Calculated properties

F1 Po1 Tl3 (Pm-3m, no. 221) / DFT (r2SCAN) / incompressibility: 30 GPa
Mg2Ge2P3As (Amm2), P1 order with 50% unlike pairs / DFT (r2SCAN) / density of electronic states g(E) within roughly 0.4 eV on either side of the Fermi level: 0.171 states/eV per atom / ΔE vs. C2 order: 125.1 meV/atom
Li2 Mg1 S2 Se2 Si1 (C2, no. 5) / PET-MAD-S 1.6 (machine-learned potential) / incompressibility: 42 GPa
Au3Al (Immm) / MACE-MPA-0 (machine-learned potential) (remark: doubtful: it relaxed to a cell whose proportions differ from the given one's by over 8%) / heat of formation: -0.23 eV/atom
Cd2 Mg5 S4 Se3 (R3m, no. 160) / PET-OMat-S (machine-learned potential) / Hill shear modulus: 17.62 GPa / E_Hill: 47.26 GPa / stiffness matrix element C11: 77.82 GPa / stiffness matrix element C12: 37.84 GPa / stiffness matrix element C13: 32.86 GPa / stiffness matrix element C33: 84.14 GPa
Pb2Y2ZnW2O12 (R-3), +0.5% biaxial strain in the (0001) plane / PBE0 / computed minimum direct band gap: 4.486 eV
orthorhombic beryllium silicon nitride, biaxially strained by -0.5% in the (010) plane / TASK / computed minimum direct band gap: 6.754 eV
C18H10O2 (P21/c, no. 14) / HSE06+D3(BJ) / computed Eg: 3.51 eV
Al5 Cu1 Ti4 (P4/mmm, no. 123), sheared by +0.75% between the [001] and [110] axes / DFT (PBEsol) / density of electronic states g(E) within roughly 0.2 eV on either side of the Fermi level: 0.741 states/eV per atom / strain-induced change in total energy: 0.316 meV/atom / shear stress component: 0.887 GPa
Cd6 S5 Te1 (R3, no. 146), -0.5% strain applied along the [1-100] axis / r²SCANh / computed Eg: 1.92 eV
Al5 Ni1 Ti1 W1 (P2, no. 3), -1.5% strain applied along the [010] axis / DFT (r2SCAN) / unit-cell parameter a: 4.879 Å / b-axis length: 5.222 Å / lattice constant c: 4.999 Å / theoretical density: 6.142 g/cm^3 / avg. NN distance rNN: 2.588 Å / shortest Ni–neighbor distance in the first coordination shell: 2.592 Å
K1 La2 Mn1 O5 (Immm, no. 71), 120° spin spiral / hybrid DFT (HSE06) (remark: doubtful) / computed Eg: 1.67 eV